At the r²SCAN+SOC level, Sr3CaPt2Cu2Al8 in #8 (remark: doubtful: it includes the strain energy of another functional's geometry) shows a Sr2PtCuAl4–Ca2PtCuAl4 mixing energy (Amm2 endmembers as reference) of 6.625 meV/atom.